Calculated properties

Q: What does PBEsol give for the band of the bend of OH bonded to Hf (the lower in wavenumber of 2 such; one mode per cell) at the reacting site after the step O-Hf(NEtMe)(OH)2* + H2O → O-Hf(OH)3* + HNEtMe (earlier: Hf(NEtMe)4 binds at O-H and loses NEtMe as HNEtMe, then H2O replaces the grafted group's NEtMe with OH, releasing HNEtMe (twice)) on (101) surface of α-cristobalite SiO2 with 4.9 Q³ silanols/nm² (in-plane cell area of 1.6 nm²) (remark: not checked against measurements; the product may have lower forms; less sure, as it couples to atoms that were held; rough, from few k-points)?
A: The in-plane infrared intensity Ix + Iy per cell is 130 km/mol.

Q: What does ωB97X-D3(BJ) give for gaseous WO(GeH2Cl)Cl3?
A: The net dipole moment is 1.52 D.

Task: estimate the PBEsol on r2SCAN geometries result for Be diffusion via vacancies in trimolybdenum silicide [Pm-3n] (substitutional on the Mo site, paired with a Mo vacancy, chemical potentials limited by the elemental phases or spontaneous vacancy formation, competing compounds neglected) (remark: the same calculation in r2SCAN missed its lab check; an upper bound; diffusion in real samples may be far faster).
Answer: diffusion activation energy at the equilibrium vacancy concentration under Mo-rich conditions 3.77 eV and diffusion activation energy at the equilibrium vacancy concentration under Si-rich conditions 3.28 eV

Q: What does rev-vdW-DF2 give for the reaction SiH3Cl* → SiH2Cl* + H* on Ru/Si-terminated CsCl-type RuSi(110) precovered with 6.2 CO per nm² (0.97 nm² cell) (remark: this method missed its lab check on clean surfaces' barriers; it may split as it lands)?
A: The energy barrier for the surface reaction from the adsorbed initial state is 0.65 eV.

Task: estimate the r2SCAN + transition-state theory with a kT/h prefactor result for Si dangling bond with two Si and one O back bonds near the Si(001)/HfSiO4 interface (0.7 Å into the Si from interface 1, the upper (001) face of Si against HfSiO4, total charge +1, reaction: Si-H → bare Si + H in a nearby bond) (remark: one path at one site in one model; the same calculation in HSE06 missed its lab check).
Answer: log10 of the backward rate constant in s⁻¹, including ZPE correction, at 125 °C 3.6 and log10 of the backward rate constant in s⁻¹, including ZPE correction, at 400 °C 7.6

Q: What does PBEsol on HSE06 geometries give for Cl on C's site next to vanadium (V, which isn't a vacancy) on Si's site in 4H-SiC [P63mc] (4H polytype, charge -1, spin 3/2, on the hexagonal site of C and the hexagonal site of Si, about Cs symmetry, nucleus: Si with 4 C at 1.85 to 1.90 Å, 2.78 Å from the atom with the most spin, mean of 2 alike) (remark: the isotropic part lacks core polarization)?
A: The isotropic HFCC of ²⁹Si is -9.26 MHz and the b(²⁹Si) (A∥ = a + 2b) is 0.81 MHz.

Task: estimate the r2SCAN result for an O atom (bonded to 3 In and 1 Zn; 2.59 Å from the defect) at an O vacancy with one H 2.0 Å away (charge -1; as H on metal; the missing O was bonded to 1 In, 1 Ga and 1 Zn; the metals nearest to the vacant site are Zn at 1.6 Å, Ga at 1.7 Å, In at 2.3 Å, Zn at 3.4 Å and In at 3.4 Å) in amorphous In-Ga-Zn oxide (In:Ga:Zn = 5:1:6) (remark: such values missed their lab check; a learned potential made the glass; it may ionize in a larger cell; metals trap two of the electrons, and in HSE06 such forms are almost never as stable as charge +1).
Answer: nuclear quadrupole coupling constant C_Q of ¹⁷O -3.12 MHz and EFG asymmetry parameter η 0.73

Task: estimate the rev-vdW-DF2 result for BHF_ads on iridium (100) (remark: this method missed its lab check; some starts fell apart, so it may be short-lived).
Answer: formation energy referenced to gas-phase BH3, HF and H2 -2.60 eV

Q: What does harmonic transition-state theory on RPBE//rev-vdW-DF2 give for the reaction Ru(CH2CHCHCH2)(PhEt)* → Ru(CH2CHCHCH2)* + PhEt* on Ru(0001) precovered with 10.1 H per nm² (1.59 nm² cell, PhEt: ethylbenzene) (remark: an adsorbate's ring lies on the surface, and has nearly left its metal; the search may have missed a lower arrangement of the layer; may be too fast, as any rise to the separated fragments isn't counted)?
A: The lg(k_fwd/s⁻¹) at 200 °C is 12.8, the lg(k_fwd/s⁻¹) at 300 °C is 13.0 and the lg(k_fwd/s⁻¹) at 400 °C is 13.1.

Task: estimate the r2SCAN result for a Ga atom (neighbours O at 1.84, 1.89, 1.99, 2.02, 2.11 and 2.24 Å; nearest metal Ga at 2.90 Å; 2.59 Å from the defect) at interstitial H (charge +1; as a hydroxyl; nearest metals Ga at 2.6 Å, In at 2.7 Å, In at 2.8 Å, In at 2.8 Å and Ga at 3.1 Å) in amorphous indium-gallium oxide (2:1 In:Ga) (remark: such values missed their lab check; a learned potential made the glass).
Answer: ⁷¹Ga NMR quadrupolar coupling parameter C_Q 20.1 MHz and EFG asymmetry parameter η 0.66

Task: estimate the PBEsol ΔSCF on r2SCAN+rVV10 geometries result for a C atom (bonded to H, 2 C and Mg; one of 4 alike) of intact adsorbed MgCp2 on structurally distorted (100)-oriented cubic TaN with a bare surface (surface coverage 0.65 nm⁻²) (remark: not checked against measurements; the thin slab distorts; the surface is metastable, as it has a lower form; partly dissociated, with a bond stretched by over 18%; the slab is probably too thin, so it may be 0.4 eV off).
Answer: core-level C 1s binding-energy shift (relative to C bonded to H, 2 C and Mg in gaseous MgCp2, after adding the adsorbate-free surface's work function) -1.42 eV

Task: estimate the r2SCAN result for an O atom (bonded to 3 Ga; 3.16 Å from the defect) at an O vacancy with one H 3.2 Å away (charge -1; as H on metal; the missing O was bonded to 3 Ga; the metals nearest to the vacant site are Ga at 1.6 Å, In at 1.8 Å, Ga at 2.1 Å, Ga at 3.1 Å and Ga at 3.4 Å) in amorphous In-Ga oxide (In:Ga = 1:5) (remark: not checked against measurements; a learned potential made the glass; metals trap two of the electrons, and in HSE06 such forms are almost never as stable as charge +1; without the cell's charged background, about 0.2 eV higher per unit of positive charge; with the core hole its sign may differ).
Answer: ΔEB(O 1s, initial state) with respect to the pristine-film O average -0.31 eV and O 1s BE shift (initial state only, same atom, defective minus pristine) -0.45 eV

Q: What does PBE0-D3(BJ)/SMD//B3LYP-D4 give for Si–O bond cleavage in SiH(CH3)2-OSiH3 (silylated oxide or low-k film cluster model) by OH⁻ in aqueous solution (3 additional explicit water molecules, 1 M etchant, associative mechanism) (remark: this method missed its lab check)?
A: The complexation free energy at 25 °C (reactant complex minus separated reactants) is 37.9 kJ mol⁻¹, the relative Gibbs energy of TS1 (Si-O formation, 25 °C, separated reactants taken as zero) is 60.2 kJ mol⁻¹, the ΔG of the adduct intermediate with respect to the separate reactants at 25 °C is 48.2 kJ mol⁻¹, the ΔG of TS2 vs. separated reactants (Si–O cleavage, 25 °C) is 56.1 kJ mol⁻¹ and the Gibbs free energy of the product complex relative to the separated reactants at 25 °C is 1.9 kJ mol⁻¹.

Task: estimate the r2SCAN result for a suspended (001)-oriented film, 0.7 nm in thickness, of diplatinum silicide [I4/mmm] (5 atomic planes thick, silicon outermost on each side).
Answer: DOS at EF 0.380 states/(eV atom)

Task: estimate the harmonic transition-state theory on rev-vdW-DF2 result for the reaction HfCp2Cl2* + H* → HfCpCl2* + CpH* on Si-terminated HfSi(210) (axes b < c < a) (remark: this method missed its lab check on barriers; the path may rise further; a lower path, on which other bonds change too, may exist; only an estimate, as no saddle converged).
Answer: common logarithm of the rate constant of the forward reaction in s⁻¹ per site, at 200 °C and unit coverages -1.8, common logarithm of the rate constant of the forward reaction in s⁻¹ per site, at 300 °C and unit coverages 0.8, common logarithm of the rate constant of the forward reaction in s⁻¹ per site, at 400 °C and unit coverages 2.6 and log₁₀(k_−1/s⁻¹), reverse step, per site with θ = 1 for each reacting adsorbate, T = 300 °C -0.2

Q: What does PW6B95-D3(BJ)//ωB97X-D3(BJ) give for BH(CH3)2 + H2 → BH2CH3 + CH4 (gas-phase protonolysis) (remark: the same calculation in ωB97M-V missed its lab check on activation energies)?
A: The activation enthalpy at 298 K relative to the separated reactants on the singlet surface is 93.1 kJ mol⁻¹.

Task: estimate the r2SCAN result for a Zn atom (bonded to 4 O at 1.92 to 2.10 Å) in amorphous indium-zinc oxide (2:1 In:Zn) (quenched sample no. 5, free of defects) (remark: such values missed their lab check; a learned potential made the glass).
Answer: ⁶⁷Zn NQCC (C_Q) 22.2 MHz and EFG asymmetry parameter η 0.85

Task: estimate the r2SCAN+rVV10 result for a w-AlN(0001) parallel-plate capacitor (RhAl(110) plates, shorted, V = 0) (8 cation planes thick, CsCl-type RhAl strained to fit the film, abrupt single-domain model, polarized from bottom to top, with one N moved from the film's outermost layer into the electrode at the bottom interface, one per 83 Å², neutral cell) (remark: not checked against measurements; the electrode is strained by up to 6.4%; an electrode reconstructed).
Answer: net energy of relocating that N atom into the electrode 2.74 eV, defect-induced change in total Bader electron population of the bottom electrode's host atoms -0.21, number of electrons donated by the defect to the top electrode's own atoms (Bader analysis) -0.17, Bader charge of the shifted N atom -2.03 e and distance of the displaced N past the first metallic plane of the electrode 0.52 Å

Q: What does HSE06 on r2SCAN+rVV10 geometries give for polar orthorhombic (Pca21) ZrO2 ((101) film at +2% biaxial strain, uniform polarization reversal through the tetragonal structure)?
A: The theoretical band-gap energy (at the transition state) is 5.7 eV.

Task: estimate the G0W0@ωB97X-D3(BJ)//ωB97X-D3(BJ) result for gaseous WF3Cl3 (name: trichlorotrifluorotungsten) (remark: not checked against measurements).
Answer: ionization energy of occupied level 7, counted from the highest, degenerate levels grouped 14.2 eV, ionization energy of occupied level 8, counted from the highest, degenerate levels grouped 15.2 eV, ionization energy of occupied level 9, counted from the highest, degenerate levels grouped 15.8 eV, ionization energy of occupied level 10, counted from the highest, degenerate levels grouped 16.0 eV, ionization energy of occupied level 11, counted from the highest, degenerate levels grouped 16.2 eV and ionization energy of occupied level 12, counted from the highest, degenerate levels grouped 16.7 eV

Task: estimate the r2SCAN result for an In atom (bonded to 4 O; to 5 O without the defect; 3.42 Å from the defect) at interstitial H (charge +1; as a hydroxyl; nearest metals Zn at 2.5 Å, Zn at 2.6 Å, In at 2.8 Å, In at 2.8 Å and In at 3.2 Å) in amorphous 2:1:2 indium-gallium-zinc oxide (remark: not checked against measurements; a learned potential made the glass; includes a lasting rearrangement of the glass; without the cell's charged background, about 0.2 eV higher per unit of positive charge; with the core hole its sign may differ).
Answer: ΔEB(In 1s, initial state) with respect to the pristine-film In average 0.16 eV and In 1s BE shift (initial state only, same atom, defective minus pristine) 0.05 eV

Q: What does HISS give for interstitial oxygen close to the interface of SiO2 with the (001) face of silicon (model 3) (2.4 Å deep in the amorphous SiO2 measured from interface #1, number of Si bonds 2 for charge 0 e and 2 for charge -2 e) (remark: one site in one model; one charge is only metastable; the defect moves or rebonds away from this site; its depth differs with its charge; the same calculation in HSE06 missed its lab check)?
A: The thermodynamic transition level ε(-1/-2) relative to the Si valence band maximum is 1.44 eV.

Q: What does rev-vdW-DF2 give for the reaction Ti(CH3)* + H* → Ti* + CH4* on Si/Ti-terminated C54-TiSi2(131) (axes a < b < c) (remark: this method puts whole depositions too far uphill)?
A: The ΔEr (each adsorbed species calculated separately) is 0.08 eV.

Q: What does r2SCAN give for an O atom (bonded to 3 In at 2.07 to 2.23 Å) in amorphous 4:1:1 indium-gallium-zinc oxide (quenched sample no. 6, free of defects) (remark: such values missed their lab check; a learned potential made the glass)?
A: The nuclear quadrupole coupling constant C_Q of ¹⁷O is 4.08 MHz and the EFG asymmetry parameter η is 0.41.